First-principles data

## FeBaF₄ (space group Cmc2₁, orthorhombic), start: r²SCAN
spin-polarised G₀W₀@r²SCAN (with r²SCAN+U's spin-orbit coupling added) results
G0W0 quasiparticle band gap including spin-orbit coupling (r2SCAN starting point): 5.23 eV
conduction band edge spin splitting (r2SCAN+G0W0 with SOC): 0.00 eV
E(lowest empty d) − E_CBM (G₀W₀/r²SCAN + SOC): 0.08 eV

## CrCaTeO₆ (space group P3̄1c, trigonal), start: r²SCAN
spin-polarised G₀W₀@r²SCAN (with PBEsol+U's spin-orbit coupling added) results
G0W0 quasiparticle band gap including spin-orbit coupling (r2SCAN starting point): 2.21 eV
conduction band edge spin splitting (r2SCAN+G0W0 with SOC): 0.00 eV
E(lowest empty d) − E_CBM (G₀W₀/r²SCAN + SOC): 0.00 eV